Task: estimate the revPBE result for BaSrHfTiO6 (F-43m, #216) (remark: doubtful: it includes the strain energy of another functional's geometry).
Answer: energy relative to the composition-weighted average of BaSrTi2O6 and BaSrHf2O6 in their R3m forms 10.57 meV/atom